DFT results

formula	symmetry	functional	mean electron effective mass [electron masses]
trigonal YInGa2N4 (yttrium indium gallium nitride)	P3m1	DFT (r2SCAN)	0.15
monoclinic K2Na2PbO4 (potassium sodium lead oxide)	C2/m	DFT (PBEsol)	0.35